O impurity in 4-µm-thick silicon with a doping concentration of 5 × 10¹⁴ cm⁻³ | VASP (PBE, one k-point) | first level above the valence band edge 0.726 eV | depth of the last level below the conduction band edge 0.429 eV | common logarithm of the dark current -16.8 A/cm²
Te–In in 4 µm of silicon, doped to 1e15 cm⁻³ | VASP (PBE, full mesh) | first level above the valence band edge 0.867 eV | depth of the last level below the conduction band edge 0.287 eV | common logarithm of the dark current -20.2 A/cm²
tellurium–gallium defect in 7-micron-thick silicon with a doping level of 3e15/cm³ | VASP (PBE, one k-point) | first level above the valence band edge 0.836 eV | depth of the last level below the conduction band edge 0.318 eV | common logarithm of the dark current -19.8 A/cm²
2.7 micron thick silicon with a doping level of 2E14/cm³ and containing Te-Sn centers | VASP (PBE, full mesh) | first level above the valence band edge 0.551 eV | depth of the last level below the conduction band edge 0.334 eV | common logarithm of the dark current -17.2 A/cm²
4 micron thick silicon with a doping level of 5E14/cm³ and containing S-Sn centers | VASP (PBE, full mesh) | first level above the valence band edge 0.444 eV | depth of the last level below the conduction band edge 0.380 eV | common logarithm of the dark current -15.6 A/cm²
8 micron thick silicon with a doping level of 2E14/cm³ and containing Se-Ga centers | VASP (PBE, full mesh) | first level above the valence band edge 0.792 eV | depth of the last level below the conduction band edge 0.363 eV | common logarithm of the dark current -17.9 A/cm²
sulfur–aluminum defect in 2-micron-thick silicon with a doping level of 1.2e15/cm³ | VASP (PBE, full mesh) | first level above the valence band edge 0.752 eV | depth of the last level below the conduction band edge 0.402 eV | common logarithm of the dark current -17.6 A/cm²
Te–Al in 3 µm of silicon, doped to 2e15 cm⁻³ | VASP (PBE, full mesh) | first level above the valence band edge 0.866 eV | depth of the last level below the conduction band edge 0.288 eV | common logarithm of the dark current -20.0 A/cm²